Calculated properties

r²SCAN+DMFT at 600 K with a fixed double counting, paramagnetic run on Mn2Pd3S6 [R-3m], double counting: fixed, kelvin: 600 finished: paramagnet's gap by DMFT = 0.0 eV, paramagnet's largest lasting local moment along one axis by DMFT = 3.80 μB, largest instantaneous local moment along one axis by DMFT = 3.96 μB